Task: estimate the r2SCAN result for the (102) facet of Pd1 Ru1 Zr4 (#123).
Answer: vacuum work function 3.87 eV

Task: estimate the r2SCAN result for the (111) facet of Bi2 O6 S1 (#14) (remark: perhaps lowered by a distortion).
Answer: E_surf 0.29 J/m2